Calculated properties

HSE06-D3//r²SCAN+rVV10 gives HBr adsorbate on a clean GaP(110) substrate (coverage 0.80 per nm², reacted: split into Br (on Ga) and H (on P), 1 Br-H bond opened) (remark: the same calculation in r2SCAN+rVV10 missed its lab check; other products may be lower) a reactive adsorption energy E_ads vs. gas-phase adsorbate (more negative = stronger binding) of -1.83 eV. ωB97M-V//r²SCAN+rVV10 predicts that GaEt3 adsorbed on Ge(100)-(2×1), with one OH and one H on each dimer, and every OH on the same side of the row (coverage 0.78 per nm², reacted: split into GaC4H11O (with OH from the surface, on O) and C2H5 (on Ge), 1 Ga-C bond opened) (remark: not checked against measurements; other products may be lower) has a reactive adsorption energy E_ads vs. gas-phase adsorbate (more negative = stronger binding) of -2.04 eV. HSE06-D3//r²SCAN+rVV10 predicts that InMe3 adsorbed on GaN(10-10), with one OH on each top Ga and one H on each top N (coverage 1.01 per nm², reacted: split into InC2H7O (with OH from the surface, on O) and CH3 (on Ga), 1 In-C bond opened) (remark: not checked against measurements; other products may be lower) has a reactive adsorption energy E_ads vs. gas-phase adsorbate (more negative = stronger binding) of -1.34 eV. RPBE-D3//r²SCAN+rVV10 gives EtSH adsorbed on hydroxylated tetragonal SrTiO3(001), SrO-ended, with 3.3 OH that bridge two Sr and 3.3 lattice OH per nm² (coverage 0.83 per nm², reacted: split into C2H5S (on Sr) and H (on O), 1 S-H bond opened) (remark: not checked against measurements; the real surface's reconstruction is left out; the surface is metastable, as it has a lower form; other products may be lower) a reactive adsorption energy E_ads vs. gas-phase adsorbate (more negative = stronger binding) of -1.16 eV. HSE06-D3//r²SCAN+rVV10 gives CF2 adsorbed on Si(100)-(2×1), with one Br on each dimer atom (coverage 0.85 per nm², reacted: its C on 2 Si, inserted into a surface bond, and in the surface 1 Si-Si bond opened) (remark: not checked against measurements; other products may be lower) a reactive adsorption energy E_ads vs. gas-phase adsorbate (more negative = stronger binding) of -1.60 eV. RPBE-D3//r²SCAN+rVV10 gives MoO2Cl2 adsorption on fluorinated bixbyite In2O3(111), F coverage 10.1 nm⁻² (coverage 0.56 per nm², reacted: MoO2FCl2 (with F from the surface, on F and In)) (remark: not checked against measurements; one of several forms of this termination; other products may be lower) a reactive adsorption energy E_ads vs. gas-phase adsorbate (more negative = stronger binding) of -1.15 eV. RPBE-D3//r²SCAN+rVV10 predicts that Si2Cl6 on clean Si0.5Ge0.5(100), p(2×2) reconstruction with asymmetric (buckled) dimers (coverage 0.82 per nm², reacted: split into Si2Cl5 (on Ge) and Cl (on Si), 1 Si-Cl bond opened) (remark: the same calculation in r2SCAN+rVV10 missed its lab check; one random arrangement of the alloy; other products may be lower) has a reactive adsorption energy E_ads vs. gas-phase adsorbate (more negative = stronger binding) of -2.04 eV. rev-vdW-DF2 gives WCl5 adsorbed on W(110)-(2×1)-O with 0.5 ML O in threefold hollows (coverage 0.88 per nm², reacted: split into WCl4 (on O and W) and Cl (on W), 1 W-Cl bond opened) (remark: not checked against measurements; other products may be lower) a reactive adsorption energy E_ads vs. gas-phase adsorbate (more negative = stronger binding) of -3.19 eV. rev-vdW-DF2//r²SCAN+rVV10 predicts that SiMe3(NMe2) adsorbed on GaAs(100)-(2×2), ending in As dimers with one H each (coverage 0.78 per nm², reacted: SiC5H16N (with H from the surface, unbound)) (remark: not checked against measurements; other products may be lower) has a reactive adsorption energy E_ads vs. gas-phase adsorbate (more negative = stronger binding) of -0.71 eV. HSE06-D3//r²SCAN+rVV10 predicts that aminated m-HfO2(001) (3.8 bridging NH2, 3.8 bridging OH per nm²) with adsorbed F2 (coverage 0.95 per nm², reacted: split into F (on N) and F (on Hf), 1 F-F bond opened) (remark: not checked against measurements; the surface is metastable, as it has a lower form; other products may be lower) has a reactive adsorption energy E_ads vs. gas-phase adsorbate (more negative = stronger binding) of -4.47 eV. r²SCAN+rVV10 predicts that MgCp2 adsorbed on fluorinated wurtzite ZnO(10-10), with 11.9 F per nm² (coverage 0.75 per nm², reacted: split into MgC5H5 (on F and O) and C5H5 (on Zn), 5 Mg-C bonds opened) (remark: not checked against measurements; the surface is metastable, as it has a lower form; other products may be lower) has a reactive adsorption energy E_ads vs. gas-phase adsorbate (more negative = stronger binding) of -2.64 eV. r²SCAN+rVV10 in VASP predicts that H2O2 adsorbed on the bare (110) facet of Ta (coverage 0.81 per nm², reacted: split into 2 × OH (on Ta), 1 O-O bond opened) (remark: this method missed its lab check) has a reactive adsorption energy E_ads vs. gas-phase adsorbate (more negative = stronger binding) of -8.32 eV. vdW-DF2 gives ClF3 adsorbed on the bare (0001) facet of Ti (coverage 0.84 per nm², reacted: split into Cl (on Ti) and 3 × F (on Ti), 3 Cl-F bonds opened) (remark: the same calculation in r2SCAN+rVV10 missed its lab check) a reactive adsorption energy E_ads vs. gas-phase adsorbate (more negative = stronger binding) of -18.27 eV. RPBE-D3//r²SCAN+rVV10 predicts that Zr(NEtMe)4 adsorbed on fluorinated rutile SnO2(110), with 4.7 terminal F and 4.7 bridging F per nm² (coverage 0.58 per nm², reacted: its Zr on 2 F, rearranged, and in the adsorbate 1 N-N bond formed) (remark: not checked against measurements; electrons probably enter the slab's conduction band, so it's sensitive to the cell and method; depends on the slab's thickness; other products may be lower) has a reactive adsorption energy E_ads vs. gas-phase adsorbate (more negative = stronger binding) of -3.80 eV. ωB97M-V//r²SCAN+rVV10 predicts that SiH2I2 adsorbed on bare rutile TiO2(110) (coverage 0.87 per nm², reacted: split into SiH2I (on O and Ti) and I (on Ti), 1 I-Si bond opened) (remark: not checked against measurements; depends on the slab's thickness; other products may be lower) has a reactive adsorption energy E_ads vs. gas-phase adsorbate (more negative = stronger binding) of -2.39 eV. HSE06-D3//r²SCAN+rVV10 gives the SF6/β-Si3N4(0001) adsorption system, bare surface (coverage 0.67 per nm², reacted: split into SF2 (on N) and 4 × F (on Si), 4 S-F bonds opened) (remark: not checked against measurements; the surface is metastable, as it has a lower form; other products may be lower) a reactive adsorption energy E_ads vs. gas-phase adsorbate (more negative = stronger binding) of -13.33 eV. ωB97M-V//r²SCAN+rVV10 gives acetylacetone (enol) adsorbed on fluorinated bixbyite Y2O3(111), with 9.3 F per nm² (coverage 0.52 per nm², reacted: split into C5H7O2 (on Y) and H (on O), 1 O-H bond opened) (remark: not checked against measurements; one of several forms of this termination; other products may be lower) a reactive adsorption energy E_ads vs. gas-phase adsorbate (more negative = stronger binding) of -1.79 eV. rev-vdW-DF2//r²SCAN+rVV10 gives WCl5 on the (101) surface of α-cristobalite SiO2 carrying 4.9 Si–CH3 groups per nm² (coverage 0.61 per nm², reacted: split into WCH3Cl4 (with CH3 from the surface, unbound) and Cl (on Si), 1 W-Cl bond opened) (remark: not checked against measurements; other products may be lower) a reactive adsorption energy E_ads vs. gas-phase adsorbate (more negative = stronger binding) of -0.29 eV. r²SCAN+rVV10 gives acetic acid adsorbed on bare diamond(100), with symmetric dimers (2×1) (coverage 0.99 per nm², reacted: split into C2H3O2 (on C) and H (on C), 1 O-H bond opened) (remark: this method missed its lab check; other products may be lower) a reactive adsorption energy E_ads vs. gas-phase adsorbate (more negative = stronger binding) of -4.48 eV. rev-vdW-DF2 gives mono(dimethylamino)silane on bare TiC(100) (coverage 0.82 per nm², reacted: split into SiC2H8N (on C and Ti) and H (on C), 1 Si-H bond opened) (remark: the same calculation in r2SCAN+rVV10 missed its lab check; other products may be lower) a reactive adsorption energy E_ads vs. gas-phase adsorbate (more negative = stronger binding) of -2.43 eV. rev-vdW-DF2//r²SCAN+rVV10 gives Cl2 adsorbate on a clean AlN(10-10) substrate (coverage 1.08 per nm², reacted: split into Cl (on Al) and Cl (on N), 1 Cl-Cl bond opened) (remark: not checked against measurements; other products may be lower) a reactive adsorption energy E_ads vs. gas-phase adsorbate (more negative = stronger binding) of -3.46 eV. RPBE-D3//r²SCAN+rVV10 predicts that SiH3Cl adsorbed on bare monoclinic ZrO2(-111) (coverage 0.75 per nm², reacted: split into SiH3 (on O) and Cl (on Zr), 1 Si-Cl bond opened) (remark: not checked against measurements; other products may be lower) has a reactive adsorption energy E_ads vs. gas-phase adsorbate (more negative = stronger binding) of -1.75 eV. vdW-DF2 predicts that NF3 adsorbed on the bare (111) facet of Pd (coverage 0.95 per nm², reacted: split into NF2 (on Pd) and F (on Pd), 1 F-N bond opened) (remark: the same calculation in r2SCAN+rVV10 missed its lab check; other products may be lower) has a reactive adsorption energy E_ads vs. gas-phase adsorbate (more negative = stronger binding) of -1.80 eV.